First-principles data

HSE06 predicts that Hf on C's site in 4H-SiC (P63mc) (on the 2b site with 4 Si neighbours at a mean 1.88 Å) has an emission width at 300 K (hole capture at charge +1) of 0.38 eV.